Calculated properties

Calculations on orthorhombic ordered Mg0.5Zn0.5O (space group Pmn21) (+0.8% biaxial strain in the (001) plane) with DFT (PBE) yield a lowest optical-branch frequency at the BZ center (negative for an imaginary mode) of 113.2 cm^-1, a mean clamped-ion dielectric constant of 3.735 and an orientationally averaged refractive index in the long-wavelength limit of 1.933. With DFT-LDA, we obtain for trigonal HfTe2 (space group P-3m1) a lowest optical-branch frequency at the BZ center (negative for an imaginary mode) of 106.0 cm^-1. With MACE-MPA-0 (machine-learned potential), we obtain for hexagonal In2GaAlSe6 (space group P-6m2) a lowest optical-branch frequency at the BZ center (negative for an imaginary mode) of -82.02 cm^-1. With PET-OMat-S (machine-learned potential), we obtain for trigonal AlBNP (space group P3m1) (-2% biaxial strain in the (0001) plane) a lowest optical-branch frequency at the BZ center (negative for an imaginary mode) of 195.9 cm^-1. With r2SCAN meta-GGA, we obtain for marcasite-type RuSb2 (-1% biaxial strain in the (001) plane) a lowest optical-branch frequency at the BZ center (negative for an imaginary mode) of 94.62 cm^-1. Calculations on trigonal ordered CdS0.5Se0.5 (space group P3m1) (+1.5% uniaxial strain along [0001], other dimensions held) with DFT-LDA yield a lowest optical-branch frequency at the BZ center (negative for an imaginary mode) of 40.89 cm^-1. Calculations on tetragonal MgScSe2I (space group I-4m2) with PET-MAD-S 1.6+D3(BJ) (machine-learned potential) yield a lowest optical-branch frequency at the BZ center (negative for an imaginary mode) of 40.48 cm^-1. With MACE-MPA-0 (machine-learned potential), we obtain for SrHfCo2Ga10 (space group Pmmm) a lowest optical-branch frequency at the BZ center (negative for an imaginary mode) of 54.99 cm^-1. Calculations on cubic SrWO3 (on the lattice of BaWO3) with DFT (PBEsol) yield a lowest optical-branch frequency at the BZ center (negative for an imaginary mode) of 79.05 cm^-1. Calculations on tetragonal La2TiRuO6 (space group P4/mmm) with MACE-MPA-0 (machine-learned potential) yield a lowest optical-branch frequency at the BZ center (negative for an imaginary mode) of -126.2 cm^-1. With DFT (PBEsol), we obtain for Si-II (+3% uniaxial strain along [110]) a lowest optical-branch frequency at the BZ center (negative for an imaginary mode) of 116.5 cm^-1. With DFT (PBEsol), we obtain for YSc2InN4 (space group R-3m) (-1.2% uniaxial strain along [0001]) a lowest optical-branch frequency at the BZ center (negative for an imaginary mode) of 99.33 cm^-1, a mean clamped-ion dielectric constant of 10.14 and an orientationally averaged refractive index in the long-wavelength limit of 3.185. Calculations on tetragonal CuZnO2 (space group P4/nmm) with MACE-MPA-0 (machine-learned potential) yield a lowest optical-branch frequency at the BZ center (negative for an imaginary mode) of -91.34 cm^-1. Calculations on fluorite-type PtSn2 with PET-OMat-S (machine-learned potential) yield a lowest optical-branch frequency at the BZ center (negative for an imaginary mode) of 113.9 cm^-1. With revPBE, we obtain for orthorhombic WO3 (space group Cmcm) (-3% uniaxial strain along [100]) a lowest optical-branch frequency at the BZ center (negative for an imaginary mode) of -58.22 cm^-1. Calculations on rhombohedral ordered PbS0.5Se0.5 (space group R-3m) (-1.5% uniaxial strain along [1-100]) with PET-MAD-S 1.6 (machine-learned potential) yield a lowest optical-branch frequency at the BZ center (negative for an imaginary mode) of 45.73 cm^-1.